Calculated properties

At the transition-state theory on PBEsol level, a single Bi adatom at a B step (with a triangular microfacet) of Ti(0001) (remark: the same calculation in r2SCAN+rVV10 missed its lab check on barriers; only a scale, as the barrier is under 3 kT) shows a k_edge per path for hopping along the step foot (T = 100 °C) of 9.3e+10 s⁻¹, a k_edge per path for hopping along the step foot (T = 250 °C) of 2e+11 s⁻¹ and a k_edge per path for hopping along the step foot (T = 400 °C) of 3.2e+11 s⁻¹.
At the transition-state theory on RPBE with r2SCAN+rVV10's prefactor level, an isolated Nb adatom at the A-type step (square microfacet) of Re(0001) (remark: the same calculation in r2SCAN+rVV10 missed its lab check on barriers) shows a k_edge per path for hopping along the step foot (T = 25 °C) of 21000 s⁻¹, a k_edge per path for hopping along the step foot (T = 100 °C) of 960000 s⁻¹, a k_edge per path for hopping along the step foot (T = 250 °C) of 7.4e+07 s⁻¹ and a k_edge per path for hopping along the step foot (T = 400 °C) of 8.3e+08 s⁻¹.
According to transition-state theory on RPBE with PBEsol's prefactor, an individual Au adatom at the Zr(0001) B-step with triangular microfacets (remark: the same calculation in r2SCAN+rVV10 missed its lab check on barriers; the program warned about an electronic state; the slab's magnetism may be an artefact) has a k_edge per path for hopping along the step foot (T = 25 °C) of 1.2e+07 s⁻¹, a k_edge per path for hopping along the step foot (T = 100 °C) of 1.1e+08 s⁻¹, a k_edge per path for hopping along the step foot (T = 250 °C) of 1.5e+09 s⁻¹ and a k_edge per path for hopping along the step foot (T = 400 °C) of 6.4e+09 s⁻¹.
At the transition-state theory on PBEsol with r2SCAN+rVV10's prefactor level, a single Pt adatom at a close-packed step on the W(110) surface (remark: the same calculation in r2SCAN+rVV10 missed its lab check on barriers) shows a k_edge per path for hopping along the step foot (T = 25 °C) of 14000 s⁻¹, a k_edge per path for hopping along the step foot (T = 100 °C) of 580000 s⁻¹, a k_edge per path for hopping along the step foot (T = 250 °C) of 4.2e+07 s⁻¹ and a k_edge per path for hopping along the step foot (T = 400 °C) of 4.5e+08 s⁻¹.
According to transition-state theory on r2SCAN+rVV10, an isolated Al adatom at the A-type step (square microfacet) of Ir(111) (remark: this method missed its lab check on barriers) has a k_edge per path for hopping along the step foot (T = 25 °C) of 0.028 s⁻¹, a k_edge per path for hopping along the step foot (T = 100 °C) of 23 s⁻¹, a k_edge per path for hopping along the step foot (T = 250 °C) of 47000 s⁻¹ and a k_edge per path for hopping along the step foot (T = 400 °C) of 3.2e+06 s⁻¹.
At the transition-state theory on PBEsol with r2SCAN+rVV10's prefactor level, an isolated Ta adatom at the A-type step (square microfacet) of Cu(111) (remark: the same calculation in r2SCAN+rVV10 missed its lab check on barriers; the adatom is metastable, as it's lower once it enters or rearranges the surface; functionals disagree on its spin) shows a k_edge per path for hopping along the step foot (T = 25 °C) of 3.7e+06 s⁻¹, a k_edge per path for hopping along the step foot (T = 100 °C) of 5.3e+07 s⁻¹, a k_edge per path for hopping along the step foot (T = 250 °C) of 1.1e+09 s⁻¹ and a k_edge per path for hopping along the step foot (T = 400 °C) of 6e+09 s⁻¹.
According to transition-state theory on r2SCAN+rVV10 with PBEsol's prefactor, an isolated Ag adatom at the A-type step (square microfacet) of Hf(0001) (remark: this method missed its lab check on barriers; the slab's magnetism may be an artefact) has a k_edge per path for hopping along the step foot (T = 25 °C) of 1.1e+07 s⁻¹, a k_edge per path for hopping along the step foot (T = 100 °C) of 1.3e+08 s⁻¹, a k_edge per path for hopping along the step foot (T = 250 °C) of 2.1e+09 s⁻¹ and a k_edge per path for hopping along the step foot (T = 400 °C) of 9.7e+09 s⁻¹.
At the transition-state theory on r2SCAN+rVV10 with PBEsol's prefactor level, an individual Sb adatom at the Pt(111) B-step with triangular microfacets (remark: this method missed its lab check on barriers; the slab's magnetism may be an artefact) shows a k_edge per path for hopping along the step foot (T = 25 °C) of 100 s⁻¹, a k_edge per path for hopping along the step foot (T = 100 °C) of 11000 s⁻¹, a k_edge per path for hopping along the step foot (T = 250 °C) of 2.4e+06 s⁻¹ and a k_edge per path for hopping along the step foot (T = 400 °C) of 4.8e+07 s⁻¹.
According to transition-state theory on r2SCAN+rVV10, a single Al adatom at a close-packed step of Au(100) (remark: this method missed its lab check on barriers) has a k_edge per path for hopping along the step foot (T = 25 °C) of 61 s⁻¹, a k_edge per path for hopping along the step foot (T = 100 °C) of 10000 s⁻¹, a k_edge per path for hopping along the step foot (T = 250 °C) of 3.5e+06 s⁻¹ and a k_edge per path for hopping along the step foot (T = 400 °C) of 8.8e+07 s⁻¹.
According to transition-state theory on RPBE with PBEsol's prefactor, an isolated Hf adatom at the A-type step (square microfacet) of Ru(0001) (remark: the same calculation in r2SCAN+rVV10 missed its lab check on barriers) has a k_edge per path for hopping along the step foot (T = 25 °C) of 190 s⁻¹, a k_edge per path for hopping along the step foot (T = 100 °C) of 20000 s⁻¹, a k_edge per path for hopping along the step foot (T = 250 °C) of 4.1e+06 s⁻¹ and a k_edge per path for hopping along the step foot (T = 400 °C) of 7.7e+07 s⁻¹.
According to transition-state theory on RPBE with PBEsol's prefactor, an isolated Ag adatom at the A-type step (square microfacet) of Rh(111) (remark: the same calculation in r2SCAN+rVV10 missed its lab check on barriers) has a k_edge per path for hopping along the step foot (T = 25 °C) of 2.9e+08 s⁻¹, a k_edge per path for hopping along the step foot (T = 100 °C) of 1.9e+09 s⁻¹, a k_edge per path for hopping along the step foot (T = 250 °C) of 1.5e+10 s⁻¹ and a k_edge per path for hopping along the step foot (T = 400 °C) of 4.9e+10 s⁻¹.
According to transition-state theory on r2SCAN+rVV10 with PBEsol's prefactor, an individual Al adatom at the Pd(111) B-step with triangular microfacets (remark: this method missed its lab check on barriers; the adatom is metastable, as it's lower once it enters or rearranges the surface; the slab's magnetism may be an artefact) has a k_edge per path for hopping along the step foot (T = 25 °C) of 1e+07 s⁻¹, a k_edge per path for hopping along the step foot (T = 100 °C) of 1.3e+08 s⁻¹, a k_edge per path for hopping along the step foot (T = 250 °C) of 2.5e+09 s⁻¹ and a k_edge per path for hopping along the step foot (T = 400 °C) of 1.2e+10 s⁻¹.
At the transition-state theory on PBEsol with r2SCAN+rVV10's prefactor level, an isolated Bi adatom at the A-type step (square microfacet) of Zn(0001) (remark: the same calculation in r2SCAN+rVV10 missed its lab check on barriers) shows a k_edge per path for hopping along the step foot (T = 25 °C) of 70000 s⁻¹, a k_edge per path for hopping along the step foot (T = 100 °C) of 2.2e+06 s⁻¹, a k_edge per path for hopping along the step foot (T = 250 °C) of 1.1e+08 s⁻¹ and a k_edge per path for hopping along the step foot (T = 400 °C) of 9.7e+08 s⁻¹.
According to transition-state theory on RPBE with r2SCAN+rVV10's prefactor, an isolated Au adatom at the A-type step (square microfacet) of Mg(0001) (remark: the same calculation in r2SCAN+rVV10 missed its lab check on barriers; the adatom is metastable, as it's lower once it enters or rearranges the surface) has a k_edge per path for hopping along the step foot (T = 25 °C) of 56000 s⁻¹, a k_edge per path for hopping along the step foot (T = 100 °C) of 1.9e+06 s⁻¹, a k_edge per path for hopping along the step foot (T = 250 °C) of 1e+08 s⁻¹ and a k_edge per path for hopping along the step foot (T = 400 °C) of 9.6e+08 s⁻¹.
According to transition-state theory on PBEsol with r2SCAN+rVV10's prefactor, an individual Ir adatom at the Ag(111) B-step with triangular microfacets (remark: the same calculation in r2SCAN+rVV10 missed its lab check on barriers; the adatom is metastable, as it's lower once it enters or rearranges the surface; functionals disagree on its spin) has a k_edge per path for hopping along the step foot (T = 25 °C) of 240 s⁻¹, a k_edge per path for hopping along the step foot (T = 100 °C) of 23000 s⁻¹, a k_edge per path for hopping along the step foot (T = 250 °C) of 4.3e+06 s⁻¹ and a k_edge per path for hopping along the step foot (T = 400 °C) of 7.8e+07 s⁻¹.